Ca2O6TiZr in Fm-3m / r²SCAN / mass density: 4.137 g/cm³ / mean nearest-neighbor separation: 2.122 Å / a-axis lattice constant: 7.969 Å / mean separation ⟨d⟩ between calcium and its 12 closest neighbors: 2.818 Å
InN4Sc2Y(1 0 0) slab in I4/mmm, 11.6-Å-thick slab / HSE / calculated lowest direct band-gap energy E_dir: 2.078 eV